DFT (r2SCAN) run on GaIn6P5As2 (space group I4mm, No. 107), +0.8% biaxial strain in the (001) plane finished: a-axis length = 3.896 Å, lattice constant c = 39.09 Å, volumetric mass density = 5.952 g/cm³, mean NN distance = 2.651 Å, shortest P–neighbor distance in the first coordination shell = 2.445 Å, distance from P to its farthest first-shell neighbor = 3.381 Å